Calculated properties

Compound & Space group & Method & Result & observed \\
\hline
hexagonal BaTiGe$_{3}$O$_{9}$ & P$\bar{6}$c2 & DFT-r2SCAN & density 4.42 g cm⁻³; energy relative to competing phases 19 meV per atom; crystal binding energy relative to isolated atoms 5.54 eV/atom & - \\
tetragonal intermetallic Zr$_{2}$ZnGa$_{3}$Al$_{2}$ & I4mm & DFT-PBEsol & density 6.34 g cm⁻³; total DOS at the Fermi energy 0.23 per eV per atom & - \\
orthorhombic SnICl & Pnma & r²SCAN, of the electrons alone & optical anisotropy Δn 0.370; refractive index (RI) 2.460 & - \\
tetragonal intermetallic BaPtGa$_{3}$ & I4mm & r²SCAN+rVV10, for the best-conducting or the mean polarisation & lowest plasmon energy for the most conductive or the average polarisation 12.01 eV & - \\
hexagonal indium telluride InTe & P6$_{3}$/mmc & DFT (LDA) & density 5.95 g cm⁻³ & InTe (I4/mcm): density = 6.29 g/cm³ (298 K) \\
cubic K$_{3}$AsO$_{3}$ & P2$_{1}$3 & DFT-r2SCAN & ΔH$_{f}$ -1.72 eV/atom & - \\
TlPb3S3F & R3m & r²SCAN with spin-orbit coupling & single-axis share of the spin texture at the conduction band minimum in r²SCAN 95 %; r2SCAN spin splitting at the conduction band minimum 40 meV; single-axis spin fraction at the valence band edge in r²SCAN 50 %; VB-edge spin splitting Δ$_{v}$ from r2SCAN 48 meV; Rashba coupling strength α$_{R}$ at the bottom of the conduction band in r2SCAN 0.59 eV Å & - \\
orthorhombic Au$_{2}$O(SeO$_{3}$)$_{2}$ & Pba2 & DFT-HSE06 & calculated band gap E$_{g}$ 2.45 eV & - \\
Na2CdGeO4 & Pmn21 & DFT-r2SCAN & density 4.24 g cm⁻³; energy relative to competing phases 9 meV per atom; crystal binding energy relative to isolated atoms 4.07 eV/atom & - \\
cubic intermetallic Li$_{2}$HgSn & F$\bar{4}$3m & r²SCAN with spin-orbit coupling & signed inversion gap at the r2SCAN level (positive if normal, negative if inverted) -1.03 eV & - \\
orthorhombic intermetallic Y$_{2}$Ru & Pnma & DFT-r2SCAN & net magnetic moment μ 0.00 μ_B/atom & - \\
rhombohedral silver niobium oxide AgNbO$_{3}$ & R3c & DFT-r2SCAN & electronic contribution to the dielectric constant from r2SCAN 6.06 & - \\
tetragonal calcium nickel silicide CaNi$_{2}$Si$_{2}$ & I4/mmm & DFT-r2SCAN & net magnetic moment μ 0.00 μ_B/atom & - \\
tetragonal strontium tantalum chloride SrTa$_{2}$Cl$_{12}$ & P4/nbm & r²SCAN+rVV10 & calculated band gap E$_{g}$ 2.61 eV & - \\
rhombohedral RbIBr$_{2}$ & R$\bar{3}$m & rev-vdW-DF2 & ΔH$_{f}$ -0.95 eV/atom & - \\
Ca2CoRhH6 & Fm-3m & DFT-PBEsol & volume 8.8 Å³ per atom & - \\
cubic barium rhodium phosphide BaRhP & P2$_{1}$3 & r²SCAN, from the Fermi surface & average Drude plasma frequency 2.29 eV & - \\
tetragonal barium magnesium boride BaMg$_{4}$B$_{5}$ & P4/mmm & DFT-r2SCAN & density 2.96 g cm⁻³; energy relative to competing phases 42 meV per atom; crystal binding energy relative to isolated atoms 4.25 eV/atom; total DOS at the Fermi energy 0.20 per eV per atom & - \\
CsCl-type MgHg & - & r²SCAN+rVV10 & density 9.25 g cm⁻³; energy relative to competing phases -33 meV per atom; crystal binding energy relative to isolated atoms 1.52 eV/atom; total DOS at the Fermi energy 0.31 per eV per atom & - \\
hexagonal Ba$_{3}$Te$_{2}$O$_{9}$ & P6$_{3}$/mmc & DFT-r2SCAN & calculated band gap E$_{g}$ 3.40 eV & - \\
Ba2RhPaO6 & Fm-3m & DFT-r2SCAN & calculated band gap E$_{g}$ 2.28 eV & - \\
hexagonal barium mercury oxide BaHgO$_{2}$ & P$\bar{6}$m2 & DFT-HSE06 & ΔH$_{f}$ -1.62 eV/atom & - \\
La4Bi2O6(SO4)Se2 & Pc & DFT-r2SCAN & volume 18.1 Å³ per atom & - \\
hexagonal intermetallic Na$_{2}$AuBi & P6$_{3}$/mmc & DFT-r2SCAN & ΔH$_{f}$ -0.41 eV/atom & - \\